| compound | space group | case | functional | result |
|---|---|---|---|---|
| BaSr3Ni4Si4 | I4mm | (100) plane strained biaxially by +1.5% | GGA-PBEsol | near-Fermi-level density of states (DOS, window half-width ≈ 0.4 eV) 0.696 states/eV per atom; strain-induced change in total energy 1.919 meV atom⁻¹; direction-averaged in-plane stress σ_ip (positive for tension) 0.868 GPa |
| MgGa2SiN4 | Pmm2 | - | r2SCAN+D3(BJ) | calculated energy band gap 2.01 eV |
| Ga2LuAlS6 | R3 | - | HSE | calculated smallest direct gap 2.141 eV |
| ordered AlP0.625Sb0.375 | Pm | ε_biax = +2.25% in the (010) plane, all other strains zero | B1WC | calculated smallest direct gap 1.257 eV |